{"formula": "the gas-phase ion-pair formation e⁻ + Te(OMe) → Te⁻ + OCH3⁺ (rearranged) + e⁻", "xc": "B2GP-PLYP-D3(BJ)//ωB97X-D3(BJ)", "remark": "not checked against measurements", "thermochemical reaction threshold ΔE(0 K) [eV]": 7.46}
{"formula": "process AsCl(g) + e⁻ → As(g) + Cl⁺(g) + 2e⁻", "xc": "PBE0-D3(BJ)//ωB97X-D3(BJ)", "remark": "not checked against measurements", "thermochemical reaction threshold ΔE(0 K) [eV]": 16.20}
{"formula": "dissociative electron attachment to gas-phase ScCl3(NH3) producing ScCl3⁻ and NH3", "xc": "ωB97M-V//ωB97X-D3(BJ)", "remark": "not checked against measurements", "thermochemical reaction threshold ΔE(0 K) [eV]": -0.36}
{"formula": "the gas-phase dissociative electron attachment e⁻ + GaH3(CO) → GaH3⁻ + CO", "xc": "CCSD(T)//ωB97X-D3(BJ)", "remark": "not checked against measurements", "thermochemical reaction threshold ΔE(0 K) [eV]": -0.01}
{"formula": "dissociative electron attachment to gas-phase TaF(OH) producing TaF⁻ and OH", "xc": "CCSD(T)//ωB97X-D3(BJ)", "remark": "not checked against measurements; a ground state's spin is unsure", "thermochemical reaction threshold ΔE(0 K) [eV]": 4.82}
{"formula": "gas-phase dissociative electron attachment e⁻ + LaH(vinyl)2 → LaH(vinyl) + C2H3⁻", "xc": "PBE0-D3(BJ)//ωB97X-D3(BJ)", "remark": "not checked against measurements", "thermochemical reaction threshold ΔE(0 K) [eV]": 2.72}
{"formula": "the gas-phase dissociative ionization e⁻ + SnCl3(OSiH3) → SnCl3⁺ + SiH3O + 2 e⁻", "xc": "ωB97M-V//ωB97X-D3(BJ)", "remark": "not checked against measurements", "thermochemical reaction threshold ΔE(0 K) [eV]": 12.44}
{"formula": "the gas-phase dissociative ionization e⁻ + Ge(SiH3) → Ge + SiH3⁺ + 2 e⁻", "xc": "ωB97M-V//ωB97X-D3(BJ)", "remark": "not checked against measurements; an atom's spin-orbit lowering may be too small", "thermochemical reaction threshold ΔE(0 K) [eV]": 10.33}
{"formula": "reaction GaH(NH2)(g) + e⁻ → GaH⁺(g) + NH2(g) + 2e⁻", "xc": "PBE0-D3(BJ)//ωB97X-D3(BJ)", "remark": "not checked against measurements", "thermochemical reaction threshold ΔE(0 K) [eV]": 10.55}
{"formula": "dissociative (e,2e) ionization of gas-phase HNO3 to OH⁺ and neutral NO2", "case": "parent molecule: nitric acid", "xc": "ωB97M-V//ωB97X-D3(BJ)", "thermochemical reaction threshold ΔE(0 K) [eV]": 15.08}
{"formula": "electron-attachment-induced fragmentation of vapor-phase IF7 into IF6⁻ and neutral F", "xc": "ωB97M-V//ωB97X-D3(BJ)", "remark": "not checked against measurements; unsure, as CCSD(T) disagrees", "thermochemical reaction threshold ΔE(0 K) [eV]": -3.69}
{"formula": "loss of Cl⁻ from GeFCl3 on gas-phase electron attachment to leave neutral GeFCl2", "xc": "PBE0-D3(BJ)//ωB97X-D3(BJ)", "remark": "not checked against measurements", "thermochemical reaction threshold ΔE(0 K) [eV]": 0.27}